Computed values

one-shot HSE06 on r2SCAN+rVV10 orbitals and geometries run on vacuum-separated Hf0.5Zr0.5O2 (001) slab containing 6 cation layers and constructed from the monoclinic structure (space group P21/c), alternating Hf/Zr layers, coverage of 1 HCl per 27 Å² surface cell on each side (remark: this method missed its lab check; sensitive to the arrangement of H; the k-mesh can miss a band edge) finished: ionization energy (IE) from the bulk VBM to the higher of the two faces' vacuum levels = 8.86 eV, ionization energy from the bulk VBM at the surface with the lower vacuum level = 8.19 eV
r2SCAN+rVV10 run on vacuum-separated ZrO2 (-111) slab containing 5 cation layers and constructed from the monoclinic structure (space group P21/c), 4 O adsorbed as peroxide per 44 Å² cell on each surface (remark: the same calculation in HSE06 missed its lab check; the k-mesh can miss a band edge) finished: E_vac − E_VBM(bulk) averaged over both surfaces = 8.81 eV
HSE06 on r2SCAN+rVV10 geometries run on vacuum-separated HfO2 (100) slab containing 6 cation layers and constructed from the monoclinic structure (space group P21/c), biaxially strained by +1.5%, no adsorbates (remark: not checked against measurements; the k-mesh can miss a band edge) finished: ionisation potential averaged over the two faces = 8.27 eV, electron affinity referenced to the mean vacuum level of the two surfaces = 3.11 eV, calculated VBM–CBM gap (counting any surface states) = 5.2 eV